formula	system	theory	remark	⟨d(B–B)⟩ [Å]	⟨d(B–Ru)⟩ [Å]	⟨d(Ru–Ru)⟩ [Å]
glassy Ru72B28	NM calculation, pair cutoffs ri + rj + 0.45 Å from covalent radii	r²SCAN	a learned potential made the glass	1.85	2.25	2.78